1. baddeleyite-type hafnium dioxide, Ta–Al complex (Ta_Hf–Al_Hf), charge -1, spin 1/2, about C1 symmetry, nucleus: Hf with 7 O at 2.03 to 2.25 Å, 3.38 Å from the atom with the most spin: HSE06 hybrid DFT net spin within the atom's Voronoi cell 0.006 electrons, s-orbital spin population in the atom's PAW sphere 0.001 electrons, d-projected spin magnetization within the atom's PAW sphere 0.005 electrons